DFT results

- ClIO (space group R-3): HSE06+D3 net spin moment 0.0 μ_B/atom
- AlLaN2 (space group I-42d): HSE06 E_f -1.3 eV atom⁻¹